Calculated properties

When tricarbonyl(2,3-dimethylbutadiene)ruthenium adsorbed on a full inhibitor layer of (dimethylamino)trimethylsilane (bound by SiMe3(NMe2) → SiC5H14N* + ½ H2; 1.9 per nm²), less one molecule per cell, on clean Ru(0001) surface (1.57 nm² cell) is calculated with transition-state theory on optB88-vdW//r²SCAN+rVV10 (remark: not checked against measurements; with estimated vibrations), the Arrhenius E<sub>a</sub> for molecular desorption at 250 °C is 3.51 eV, the log10 of the rate coefficient for molecular desorption in s⁻¹ at 150 °C is -22.0, the log10 of the rate coefficient for molecular desorption in s⁻¹ at 250 °C is -14.0 and the log10 of the rate coefficient for molecular desorption in s⁻¹ at 350 °C is -8.6.